hydroxylated α-cristobalite SiO2(101) (single silanols, 4.9 OH/nm²), band of the bend of OH bonded to Si (mixed with the motion of the slab's own bonds; Si-O stretch of OH bonded to Si; the higher in wavenumber of 2 such; 5 modes per cell) at the reacting site before the step O-H* + Si(nPr)(OMe)3 → O-Si(nPr)(OMe)2* + MeOH, simulation cell of 1.6 nm² | r2SCAN+rVV10 (remark: such values missed their lab check in r2SCAN+rVV10) | harmonic wavenumber (intensity-weighted mean): 962 cm-1
Pca2_1 Hf0.5Zr0.5O2 (101) slab in vacuum (12 cation layers), P ∥ c, alt. Hf/Zr planes, 1×2 cell, 1 O²⁻ per 74 Å² relocated from (−) face to (+) face | r2SCAN+rVV10 (remark: not checked against measurements) | mean bond length in cation layer 1 (counted from the polarization's positive face): 2.046 Å | mean bond length in cation layer 2 (counted from the polarization's positive face): 2.125 Å | mean bond length in cation layer 3 (counted from the polarization's positive face): 2.139 Å | mean bond length in cation layer 4 (counted from the polarization's positive face): 2.140 Å | mean bond length in cation layer 5 (counted from the polarization's positive face): 2.140 Å | mean bond length in cation layer 6 (counted from the polarization's positive face): 2.139 Å
InGaZnO4 with an amorphous structure, H atom (neighbours Zn at 1.70 Å (which has 3 O), Zn at 1.73 Å (3 O); nearest O at 2.63 and 2.65 Å) with the most spin in its sphere at interstitial H (charge 0; as H on metal; nearest metals Zn at 1.7 Å, Zn at 1.7 Å, Ga at 3.1 Å, Ga at 3.2 Å and Zn at 3.4 Å) | DFT (r2SCAN) (remark: a learned potential made the glass; the structure isn't a minimum in HSE06; this form is never the stable one in HSE06) | net s spin on the atom (in its PAW sphere): 0.103 electrons
Co-doped tetragonal (P42/nmc) ZrO2 with Co on 3.12% of cation sites and compensating vacancies on 1.56% of O sites, cell and ions relaxed to zero stress, single Zr31CoO63 SQS cell | DFT (r2SCAN) (remark: the same calculation in r2SCAN+rVV10 missed its lab check) | mean static permittivity (at fixed strain): 55.9 | lowest principal static permittivity (at fixed strain): 19.0 | middle principal static permittivity (at fixed strain): 71.7 | highest principal static permittivity (at fixed strain): 77.0
single N adatom on the Cu(100) surface | r2SCAN+rVV10 | distance to the nearest Cu atom (at the easiest hop's saddle): 1.79 Å | height above the clean surface's outermost atom (at the easiest hop's saddle): -0.14 Å | Bader charge (at the easiest hop's saddle): -1.12 e | magnitude of its Hirshfeld spin moment (at the easiest hop's saddle): 0.00 μB
Ca-Hf co-doped wurtzite GaN with 12.5% Ca and 12.5% Hf on the cation sites, cell and ions relaxed to zero stress, single Ga36Ca6Hf6N48 SQS cell | hybrid DFT (HSE06) (remark: not checked against measurements) | static permittivity perpendicular to c (at fixed strain): 10.37 | static permittivity along c (at fixed strain): 12.35
O-site vacancy at the (100)-plane 180° domain wall in Pca2₁ orthorhombic HfO2, same tetragonal distortion in both domains, no polar-layer offset, q = +2, defect at nonpolar parent coordinates (0.25, 0.25, 0.25), 4-coordinate O site, 51 Å² of DW per defect | HSE06 on r2SCAN+rVV10 geometries (remark: not checked against measurements; the fixed cell favours places midway through a step; uncorrected for its images' field, which can attract the wall) | binding energy to the wall (positive if they attract): 0.290 eV
Ir(CH2CHCH2)3_ad → Ir(CH2CHCH2)2(CH2CCH2)_ad + H_ad on IrSi (011) (Si-terminated, axes b < a < c) | RPBE//rev-vdW-DF2 (remark: this method puts whole depositions too far uphill) | reaction energy (each species adsorbed separately): -0.49 eV
titanium diboride (TiB2) [P6/mmm], molybdenum on the titanium site | DFT (r2SCAN) (remark: not checked against measurements; may not be converged with the cell's size) | solution energy (against bulk Mo and bulk Ti): 2.02 eV
dissociative electron attachment to gas-phase TaHF3 yielding TaF3⁻ + H | r2SCAN-D4//ωB97X-D3(BJ) (remark: not checked against measurements) | thermochemical threshold energy at 0 K: 2.00 eV
the gas-phase reaction [Mo(OEt)4]2 → 2 Mo(OEt)4 | ωB97M-V//PBE0-D3(BJ) (remark: not checked against measurements; a ground state's spin is unsure) | dissociation enthalpy at 298 K: 203.4 kJ/mol | Gibbs energy of reaction at 298 K and 1 bar: 132 kJ/mol | Gibbs energy of reaction at 500 K and 1 bar: 82 kJ/mol | Gibbs energy of reaction at 700 K and 1 bar: 34 kJ/mol
butanal adsorbed on Si(100)-(2×1), with one H on each dimer atom, molecular adsorbate, areal density 0.85 nm⁻² | rev-vdW-DF2//r2SCAN+rVV10 (remark: not checked against measurements; at best metastable, as a reacted form is lower in r2SCAN+rVV10) | adsorption energy (negative if bound): -0.34 eV
elementary step RuO4* → RuO3* + O* on CO-covered Ru(0001) with 7.9 preadsorbed CO per nm², A = 1.02 nm² | harmonic transition-state theory on rev-vdW-DF2 (remark: this method missed its lab check on clean surfaces' barriers; a bond is so stretched that an adsorbate may be little more than its pieces; an adsorbed state may be short-lived; it may split as it lands; a ligand has nearly left the adsorbed molecule) | log10 of the forward rate constant in s⁻¹ (200 °C): 13.0 | log10 of the forward rate constant in s⁻¹ (300 °C): 12.9 | log10 of the forward rate constant in s⁻¹ (400 °C): 12.8
orthorhombic (Pca2_1) HfO2(001) ferroelectric capacitor with Pd(111) electrodes at zero bias, thickness 8 cation planes, fcc-Pd strained in plane to the ferroelectric, atomically sharp interfaces, monodomain, polarization with respect to the cubic fluorite phase | spin-polarized r2SCAN+rVV10 on geometries relaxed without spin (remark: the same calculation in r2SCAN+rVV10 missed its lab check; the electrode is strained by up to 5.3%; an electrode reconstructed; includes any change in the interface's bonding) | change in the electron barrier on polarization switching (pointing away from the electrode minus toward it): -0.48 eV
cluster of 4 Au atoms on Mo(110), not reacted with the substrate | r2SCAN+rVV10 (remark: this method missed its lab check; a larger cell may hold a lower, longer shape) | energy of the heaped or upright form less the flat-lying form: 0.95 eV
an adlayer of tmm on Ru/Si-terminated CsCl-type RuSi(110), 0.97 nm² cell, tmm: trimethylenemethane | rev-vdW-DF2 (remark: not checked against measurements) | mean formation energy per adsorbate (1.0 per nm², against CH4(g) and H2(g)): 3.47 eV | mean formation energy per adsorbate (2.1 per nm², against CH4(g) and H2(g)): 3.51 eV | mean formation energy per adsorbate (3.1 per nm², against CH4(g) and H2(g)): 3.68 eV | mean formation energy per adsorbate (4.1 per nm², against CH4(g) and H2(g)): 4.20 eV | mean formation energy per adsorbate (5.1 per nm², against CH4(g) and H2(g)): 4.73 eV